Computed values

We ran HSE06 on Ni on the Al site in rhombohedral perovskite lanthanum aluminate (net spin 1 μB at charge 0 and 2 μB at charge -1) (remark: such energies were too low in their lab check) and found that its Eem^vert (e⁻ capture, initial q = 0) is 2.62 eV, its vertical defect-to-conduction-band transition energy, initial charge -1 is 5.10 eV, its vertical emission energy for radiative hole capture at charge state -1 is 0.37 eV and its vertical photoionisation energy for hole release from charge state 0 is 2.85 eV.
When interstitial C in C (space group Fd-3m) (net spin 1 μB at charge -1 and 0 μB at charge -2, in a metastable form at charge -2) is calculated with DD-r2SCAN (remark: one charge would lose its carrier to a band; such values missed their lab check), the vertical emission energy for radiative hole capture at charge state -2 is 5.57 eV.
We ran HISS on a pair made of a substitutional Ga dopant and a substitutional Ga dopant in diamond cubic silicon (space group Fd-3m) (net spin 0 μB at charge 0 and 1 μB at charge -1) (remark: such values missed their lab check) and found that its Eem^vert (e⁻ capture, initial q = 0) is 0.30 eV, its vertical defect-to-conduction-band transition energy, initial charge -1 is 1.03 eV, its vertical emission energy for radiative hole capture at charge state -1 is 0.39 eV and its vertical photoionisation energy for hole release from charge state 0 is 1.12 eV.
We ran HSE06 on Mn on Al's site in wurtzite AlN (space group P63mc) (net spin 4 μB at charge 0 and 5 μB at charge -1) (remark: such energies were too low in their lab check) and found that its Eem^vert (e⁻ capture, initial q = 0) is 2.43 eV, its vertical defect-to-conduction-band transition energy, initial charge -1 is 4.11 eV, its vertical emission energy for radiative hole capture at charge state -1 is 1.48 eV and its vertical photoionisation energy for hole release from charge state 0 is 3.16 eV.
When F at an interstitial site in alpha-quartz silica (net spin 0 μB at charge +1 and 1 μB at charge 0, in a metastable form at charge 0) is calculated with HISS (remark: the same atoms are lower as another defect; a lower electronic state was found; such values missed their lab check), the Eem^vert (e⁻ capture, initial q = +1) is 2.09 eV and the vertical photoionisation energy for hole release from charge state +1 is 6.89 eV.
When F on O's site next to a vacancy of Zn in wurtzite ZnO (space group P63mc) (net spin 1 μB at charge 0 and 0 μB at charge -1) is calculated with HSE06 (remark: such energies were too low in their lab check), the Eem^vert (e⁻ capture, initial q = 0) is 0.92 eV, the vertical defect-to-conduction-band transition energy, initial charge -1 is 2.32 eV, the vertical emission energy for radiative hole capture at charge state -1 is 0.22 eV and the vertical photoionisation energy for hole release from charge state 0 is 1.63 eV.
We ran DD-r2SCAN on Ta on the Ga site in β-gallium oxide (space group C2/m) (on the Ga site with 6 O neighbours at a mean 2.00 Å, net spin 0 μB at charge +2 and 1 μB at charge +1) (remark: the host also self-traps holes; such values missed their lab check) and found that its vertical emission energy for radiative hole capture at charge state +1 is 3.31 eV.
When a pair made of the O vacancy and Sc on the Hf site in monoclinic hafnium oxide (on the O site with 3 Hf neighbours at a mean 2.08 Å, net spin 0 μB at charge +1 and 1 μB at charge 0, in a metastable form at charge 0) is calculated with HSE06 (remark: the host also self-traps holes; such energies were too low in their lab check), the vertical emission energy for radiative hole capture at charge state 0 is 2.81 eV and the vertical photoionisation energy for hole release from charge state +1 is 5.35 eV.
When W at an interstitial site in α-alumina (space group R-3c) (net spin 1 μB at charge +1 and 0 μB at charge 0) is calculated with r²SCAN (remark: such energies were too low in their lab check), the Eem^vert (e⁻ capture, initial q = +1) is 0.63 eV, the vertical defect-to-conduction-band transition energy, initial charge 0 is 2.80 eV, the vertical emission energy for radiative hole capture at charge state 0 is 4.36 eV and the vertical photoionisation energy for hole release from charge state +1 is 6.52 eV.
When a pair made of P on the N site and Ca on the Ga site in wurtzite gallium nitride (net spin 0 μB at charge +3 and 1 μB at charge +2, in a metastable form at charge +2) is calculated with DD-r2SCAN (remark: it has rearranged away from the named sites; one charge is never the lowest (negative U); the same atoms are lower as another defect; a lower electronic state was found; such values missed their lab check), the Eem^vert (e⁻ capture, initial q = +3) is 0.62 eV and the vertical photoionisation energy for hole release from charge state +3 is 3.07 eV.
When a pair made of N on the O site and Mg on the Zn site in monoclinic IGZO (space group P2/m) (with its cations ordered, on the O site with 2 Ga + 2 Zn neighbours at a mean 1.99 Å, net spin 2 μB at charge +3 and 1 μB at charge +2, in a metastable form at charge +3) is calculated with r²SCAN (remark: one charge is never the lowest (negative U); the pair isn't bound at some charges; one charge would lose its carrier to a band; such energies were too low in their lab check), the Eem^vert (e⁻ capture, initial q = +3) is 0.58 eV and the vertical photoionisation energy for hole release from charge state +3 is 1.21 eV.
When Ag on the Ti site in tetragonal strontium titanate (space group I4/mcm) (net spin 1 μB at charge -2 and 0 μB at charge -3) is calculated with HSE06 (remark: depends on the cell's size; may include a distortion of the host itself; such energies were too low in their lab check), the Eem^vert (e⁻ capture, initial q = -2) is 0.16 eV, the vertical defect-to-conduction-band transition energy, initial charge -3 is 2.27 eV, the vertical emission energy for radiative hole capture at charge state -3 is 1.08 eV and the vertical photoionisation energy for hole release from charge state -2 is 3.19 eV.
We ran HISS on Ga on the Sn site in tetragonal rutile tin dioxide (net spin 1 μB at charge 0 and 0 μB at charge -1) (remark: such values missed their lab check) and found that its Eem^vert (e⁻ capture, initial q = 0) is 1.23 eV and its vertical photoionisation energy for hole release from charge state 0 is 2.82 eV.
When C on Si's site next to F on C's site in 4H-SiC (space group P63mc) (on the hexagonal site of Si and the quasi-cubic site of C, net spin 1 μB at charge +2 and 0 μB at charge +1) is calculated with HISS (remark: may be a broken-symmetry spin state; such values missed their lab check), the Eem^vert (e⁻ capture, initial q = +2) is 0.98 eV, the vertical defect-to-conduction-band transition energy, initial charge +1 is 2.28 eV, the vertical emission energy for radiative hole capture at charge state +1 is 1.40 eV and the vertical photoionisation energy for hole release from charge state +2 is 2.70 eV.
When Ag on the In site in zinc-blende indium phosphide (space group F-43m) (net spin 1 μB at charge -1 and 0 μB at charge -2) is calculated with HISS (remark: such values missed their lab check), the Eem^vert (e⁻ capture, initial q = -1) is 0.80 eV, the vertical defect-to-conduction-band transition energy, initial charge -2 is 1.13 eV, the vertical emission energy for radiative hole capture at charge state -2 is 0.60 eV and the vertical photoionisation energy for hole release from charge state -1 is 0.93 eV.
We ran r²SCAN on the As vacancy in zinc-blende aluminum arsenide (net spin 0 μB at charge +1 and 1 μB at charge 0) (remark: one charge is never the lowest (negative U); such energies were too low in their lab check) and found that its Eem^vert (e⁻ capture, initial q = +1) is 0.20 eV, its vertical defect-to-conduction-band transition energy, initial charge 0 is 1.22 eV, its vertical emission energy for radiative hole capture at charge state 0 is 0.59 eV and its vertical photoionisation energy for hole release from charge state +1 is 1.61 eV.
We ran r²SCAN on Ir on the Ti site in rutile (titanium dioxide) (net spin 3 μB at charge +2 and 2 μB at charge +1) (remark: depends on the cell's size; such energies were too low in their lab check) and found that its Eem^vert (e⁻ capture, initial q = +2) is 0.91 eV.
We ran HISS on Fe on the Zn site in sphalerite zinc selenide (net spin 5 μB at charge +1 and 4 μB at charge 0) (remark: such values missed their lab check) and found that its Eem^vert (e⁻ capture, initial q = +1) is 2.46 eV and its vertical photoionisation energy for hole release from charge state +1 is 0.40 eV.
When a pair made of a vacancy and a substitutional Si dopant in germanium-I (net spin 1 μB at charge -1 and 2 μB at charge -2) is calculated with HISS (remark: the spin is unsure; the pair isn't bound at some charges; such values missed their lab check), the Eem^vert (e⁻ capture, initial q = -1) is 0.42 eV, the vertical defect-to-conduction-band transition energy, initial charge -2 is 0.63 eV, the vertical emission energy for radiative hole capture at charge state -2 is 0.44 eV and the vertical photoionisation energy for hole release from charge state -1 is 0.65 eV.
When N on the O site in bixbyite scandium oxide (net spin 2 μB at charge +3 and 1 μB at charge +2) is calculated with DD-r2SCAN (remark: one charge is never the lowest (negative U); such values missed their lab check), the Eem^vert (e⁻ capture, initial q = +3) is 3.62 eV, the vertical defect-to-conduction-band transition energy, initial charge +2 is 6.44 eV, the vertical emission energy for radiative hole capture at charge state +2 is 0.27 eV and the vertical photoionisation energy for hole release from charge state +3 is 3.09 eV.
We ran DD-r2SCAN on Ga on Zr's site in monoclinic ZrO2 (space group P21/c) (net spin 2 μB at charge +1 and 1 μB at charge 0, in a metastable form at charge 0) (remark: the same atoms are lower as another defect; such values missed their lab check) and found that its Eem^vert (e⁻ capture, initial q = +1) is 3.47 eV.
We ran HSE06 on the N vacancy in cubic boron nitride (net spin 0 μB at charge +3 and 1 μB at charge +2) (remark: such energies were too low in their lab check) and found that its Eem^vert (e⁻ capture, initial q = +3) is 4.40 eV and its vertical photoionisation energy for hole release from charge state +3 is 1.39 eV.
When Bi on Hf's site in HfSiO4 (space group I41/amd) (net spin 0 μB at charge +1 and 1 μB at charge 0) is calculated with HISS (remark: such values missed their lab check), the Eem^vert (e⁻ capture, initial q = +1) is 4.50 eV, the vertical defect-to-conduction-band transition energy, initial charge 0 is 6.89 eV, the vertical emission energy for radiative hole capture at charge state 0 is 1.32 eV and the vertical photoionisation energy for hole release from charge state +1 is 3.71 eV.
We ran DD-r2SCAN on Mo on the Ge site in rutile germanium dioxide (net spin 0 μB at charge +2 and 1 μB at charge +1) (remark: such values missed their lab check) and found that its Eem^vert (e⁻ capture, initial q = +2) is 2.74 eV, its vertical defect-to-conduction-band transition energy, initial charge +1 is 4.79 eV, its vertical emission energy for radiative hole capture at charge state +1 is 0.20 eV and its vertical photoionisation energy for hole release from charge state +2 is 2.26 eV.